Calculated properties

* cubic As1 Rh1 Te1 (space group P2_13), (001) surface, thickness t = 15.4 Å: r²SCAN E_vac − E_CBM 4.77 eV
* Bi2O2BrI (space group P4mm), sheet, 2 layers: PBEsol+D3(BJ) (remark: doubtful) E_vac − E_CBM 5.18 eV
* As1 P1, isolated sheet: vdW-DF3-opt2 (remark: doubtful) E_vac − E_CBM 4.44 eV
* SiSn (space group C2), (100) surface, 8.5 Å film, hydrogen-capped: optB88-vdW E_vac − E_CBM 3.31 eV